First-principles data

* GaV2O6 in P42nm: r2SCAN+U mean Bader effective charge Q_B of Ga 2.05 e, mean Bader effective charge Q_B of V 2.33 e, mean Bader effective charge Q_B of O -1.12 e
* Zr6CO in R32: DFT (r2SCAN) mean Bader effective charge Q_B of Zr 0.65 e, mean Bader effective charge Q_B of C -2.36 e, mean Bader effective charge Q_B of O -1.51 e
* TlSnBr5 in C2/c: r2SCAN+rVV10 mean Bader effective charge Q_B of Tl 0.73 e, mean Bader effective charge Q_B of Sn 1.78 e, mean Bader effective charge Q_B of Br -0.50 e
* Ti3Ni2Pd2Sb4 in Pm: DFT (r2SCAN) mean Bader effective charge Q_B of Ti 1.36 e, mean Bader effective charge Q_B of Ni -0.44 e, mean Bader effective charge Q_B of Pd -0.65 e, mean Bader effective charge Q_B of Sb -0.48 e